crystal	space group	method	energy of formation [eV/atom]
Ga<sub>26</sub>N<sub>21</sub>O<sub>3</sub>	No. 6	r2SCAN	-0.6
Al<sub>3</sub>Ni<sub>2</sub>Tb	No. 191	r2SCAN	-0.7
Ca<sub>5</sub>RhSm<sub>2</sub>	No. 166	PBEsol	-0.1
Ca2C3	I-43d	r2SCAN	-0.1
C<sub>4</sub>MoTi<sub>3</sub>	No. 65	r2SCAN	-0.8
InSbTeSe2	R3m	r2SCAN	-0.4
gamma-GeN<sub>4</sub>Si<sub>2</sub>	-	r2SCAN	-0.8
CdCsDyTe<sub>3</sub>	No. 63	r²SCAN+rVV10	-1.3